* tetragonal Ba$_{2}$RhZn$_{3}$Sn$_{4}$ [P$\bar{4}$m2]: DFT (r2SCAN) Ba 5p electron count per atom (filled states) 6.0, barycentre of the filled part of the Ba 5p band referenced to the Fermi energy -13.71 eV, Rh 4d electron count per atom (filled states) 8.6, barycentre of the filled part of the Rh 4d band referenced to the Fermi energy -1.89 eV, Zn 3d electron count per atom (filled states) 10, barycentre of the filled part of the Zn 3d band referenced to the Fermi energy -7.63 eV
* orthorhombic CeBeSc$_{2}$N$_{4}$ [Cmcm]: DFT (r2SCAN) Ce 5d electron count per atom (filled states) 1.6, occupied Ce 5d band center relative to the valence band maximum -3.08 eV, Ce 4f electron count per atom (filled states) 0.9, occupied Ce 4f band center relative to the valence band maximum -1.68 eV, Sc 3d electron count per atom (filled states) 1.4, occupied Sc 3d band center relative to the valence band maximum -2.51 eV
* tetragonal TiCuZn$_{2}$ [P4/mmm]: DFT (r2SCAN) Ti 3d electron count per atom (filled states) 3.2, barycentre of the filled part of the Ti 3d band referenced to the Fermi energy -1.53 eV, Cu 3d electron count per atom (filled states) 9.8, barycentre of the filled part of the Cu 3d band referenced to the Fermi energy -3.23 eV, Zn 3d electron count per atom (filled states) 9.9, barycentre of the filled part of the Zn 3d band referenced to the Fermi energy -7.43 eV
* orthorhombic La$_{4}$Bi$_{3}$As [Cmmm]: r²SCAN+rVV10 La 5d electron count per atom (filled states) 1.9, La 4f electron count per atom (filled states) 0.2, barycentre of the filled part of the La 4f band referenced to the Fermi energy -1.18 eV, Bi 6s electron count per atom (filled states) 1.6, barycentre of the filled part of the Bi 6s band referenced to the Fermi energy -10.16 eV, Bi 6p electron count per atom (filled states) 3.7
* cubic V$_{6}$NiPt [Pm$\bar{3}$]: DFT (r2SCAN) V 3d electron count per atom (filled states) 4.0, barycentre of the filled part of the V 3d band referenced to the Fermi energy -1.81 eV, Ni 3d electron count per atom (filled states) 8.7, barycentre of the filled part of the Ni 3d band referenced to the Fermi energy -2.60 eV, Pt 5d electron count per atom (filled states) 8.7, barycentre of the filled part of the Pt 5d band referenced to the Fermi energy -5.07 eV
* LaYS2 [R3m]: DFT (r2SCAN) La 5d electron count per atom (filled states) 2.2, La 4f electron count per atom (filled states) 0.2, barycentre of the filled part of the La 4f band referenced to the Fermi energy -2.87 eV, Y 4d electron count per atom (filled states) 2.0, S 3p electron count per atom (filled states) 4.6, barycentre of the filled part of the S 3p band referenced to the Fermi energy -4.94 eV
* monoclinic C$_{6}$H$_{14}$N$_{4}$O$_{2}$ [C2/c]: r²SCAN+rVV10 N 2p electron count per atom (filled states) 4.0, occupied N 2p band center relative to the valence band maximum -5.02 eV
* monoclinic Ba$_{2}$PdIn$_{2}$ [C2/m]: DFT (r2SCAN) Ba 5p electron count per atom (filled states) 6.0, barycentre of the filled part of the Ba 5p band referenced to the Fermi energy -14.06 eV, Pd 4d electron count per atom (filled states) 9.5, barycentre of the filled part of the Pd 4d band referenced to the Fermi energy -2.84 eV, In 5s electron count per atom (filled states) 1.5, barycentre of the filled part of the In 5s band referenced to the Fermi energy -5.16 eV